First-principles data

clean InAs (110) facet, reaction N (adatom) + As (top layer) → N (top layer) + As (adatom) (incorporation of an adatom), surface cell area 1.57 nm² by HSE06-D3(BJ)//r2SCAN+rVV10 (remark: not checked against measurements; includes a rearrangement of the surface) → E_incorp (negative if energetically favourable) -0.08 eV